Q: What does HSE12s give for Y$_2$Si$_2$O$_7$ (space group Fd$\bar{3}$m) ([110] axis strained by +1%, remaining dimensions unchanged)?
A: The theoretical E$_g$^dir is 7.128 eV.

Q: What does HSE06+D3(BJ) give for VTiNbS6 (space group Cm) (-0.75% uniaxial strain along [010])?
A: The maximum atom-resolved spin moment is 1.406 μB.